We ran hybrid DFT (HSE06) on interstitial Cl in MgO [Fm-3m] (remark: the guest may have taken a host atom's site; this charge state isn't settled) and found that its closest chlorine–magnesium distance, charge state +2 is 2.32 Å.